Simulation summary

According to SevenNet-0 (machine-learned potential), hcp Sn in P63/mmc (at 3 GPa) (remark: without LO-TO splitting) has a highest zone-center phonon frequency of 78 cm⁻¹. In the lab, Sn (β-Sn, I41/amd) at ambient pressure shows a highest zone-centre phonon of 132.5 cm⁻¹ (Γ5 mode, neutron scattering).

According to HSE06@PBE, SrBaOS in P4/mmm has a calculated band gap of 3.3 eV.